Calculated properties

With DFT-r2SCAN, we obtain for arsenic at the [1-10] tilt Σ3 (111) symmetric coincidence-site-lattice grain boundary in BCC Mo (one solute atom per 0.69 nm²) (remark: this method missed its lab check) an energy change on moving the solute from a substitutional site in bulk Mo to the most stable segregation site of -1.29 eV. With DFT-r2SCAN, we obtain for S at the coincidence interface of Mo(110) with Ta-terminated WC-type TaN(0001) (one solute atom per 1.05 nm², matched at 15:14 surface cells, rotated by 0.4°, TaN strained by 1.4% and -0.7%) (remark: not checked against measurements; an idealized interface, with no sites tried inside the TaN) an energy change on moving the solute from a substitutional site in bulk Mo to the most stable segregation site of -0.80 eV. Calculations on Zr at the Mo/TiN coincidence phase boundary, (110) plane of Mo against the N-terminated (111) plane of TiN (substituting on the most open Mo site, one solute atom per 0.98 nm², matched at 14:13 surface cells, rotated by 0.8°, TiN strained by 0.2% and -2.7%) with DFT-r2SCAN (remark: not checked against measurements; an idealized interface, with no sites tried inside the TiN) yield a segregation energy relative to a substitutional site in bulk Mo (negative = favorable segregation) of -0.12 eV. With r2SCAN+rVV10, we obtain for W-doped Mo(110)/bilayer graphene coincidence interface (substituting on the most compressed Mo site, one solute atom per 1.12 nm², matched at 16:22 surface cells, rotated by 6.2°, graphene strained by -0.1% and -2.6%) (remark: not checked against measurements; an idealized interface, with no sites tried inside the graphene) a segregation energy relative to a substitutional site in bulk Mo (negative = favorable segregation) of 0.33 eV.